Computed values

AgInSe$_2$ (silver indium diselenide) [P4/nmm], (100)-oriented surface, 3.9 Å film
functional: PBE+D3(BJ)
density of states within about 0.2 eV of the Fermi level: 0.214 states/eV per atom

TaNbC (11$\bar{2}$0) [P3m1], 9.3 Å film
functional: PBE
work function: 3.55 eV